Simulation summary

clean silicon (100) surface with p(2×2) dimer buckling, band of the twist of CH2 bonded to C and N (mixed with the wag of CH2 bonded to C and N; 4 modes per cell) at the reacting site after the step Hf(NEtMe)4 → Hf(NEtMe)3* + NEtMe*, 1.2 nm² per periodic cell by r²SCAN+rVV10 (remark: the product may have lower forms) => harmonic wavenumber (intensity-weighted mean) 1327 cm-1